Computed values

Al₇CdSr₂ [P4̄m2, no. 115] by MACE-MPA-0 (machine-learned potential) → single-crystal elastic constant C44 29.24 GPa, Poisson's ratio (Hill) 0.266, polycrystalline longitudinal sound velocity 5.077 km s⁻¹, isotropic aggregate V_S 2.868 km s⁻¹, Debye temperature (elastic) 335.9 K
K₂N₂Ti [P3̄m1, no. 164], +2.4% biaxial strain in the (0001) plane by HSE06 → calculated band-gap energy 0.00 eV
AlInIr₂Mg₂Ti₂ [P4̄m2, no. 115], +0.5% biaxial strain in the (001) plane by MVS (remark: doubtful) → conduction-band effective mass 0.96 m_e
Mg2AgAlTe4 [I-42m] by BEEF-vdW → orientationally averaged effective hole mass (harmonic average) 0.434 m_e, G_Hill 13.40 GPa, Hill Young's modulus E_H 35.73 GPa, single-crystal elastic constant C11 47.31 GPa, single-crystal elastic constant C12 29.65 GPa